Calculated properties

* Sc₃AsS₂ [P-3m1, trigonal], (10-10)-oriented surface, d_slab = 12.9 Å: PBEsol surface energy 1.39 J/m²
* BaAuGa₂ [R-3m, rhombohedral], (11-20)-oriented surface, d_slab = 4.4 Å: PET-OMat-S (machine-learned potential) surface energy 0.60 J/m²
* TiMo₂ [P-3m1, trigonal], (0001)-oriented surface, d_slab = 8.3 Å: HSE06 (remark: doubtful: it includes the strain energy of another functional's geometry) surface energy 3.64 J/m²
* Co₅Ni [P-62m, hexagonal], (10-10)-oriented surface, d_slab = 11.1 Å: r2SCAN+rVV10 surface energy 2.89 J/m²
* WAl [Fd-3m, cubic], (111)-oriented surface, d_slab = 10.8 Å: r2SCAN+rVV10 (remark: doubtful: it includes the strain energy of another functional's geometry) surface energy 2.54 J/m²
* Ti₂Bi [I4/mmm, tetragonal], (100)-oriented surface, d_slab = 4.1 Å: LDA (remark: doubtful: it includes the strain energy of another functional's geometry) surface energy 1.50 J/m²
* ordered Sc₀.₅Ga₀.₂₅Al₀.₂₅N [C2/m, monoclinic], (010)-oriented surface, d_slab = 7.7 Å: MACE-MPA-0 (machine-learned potential) surface energy 2.13 J/m²
* Ti₂WSi₂ [P4/mbm, tetragonal], (101)-oriented surface, d_slab = 10.6 Å: PBEsol surface energy 2.74 J/m²